DFT-PBEsol predicts that cubic CsSnCl3 (space group Pm-3m) has a formation energy from the elements of -1.49 eV per atom. AM05 gives L12 Fe3Pt (space group No. 221) a formation energy from the elements of -0.01 eV per atom.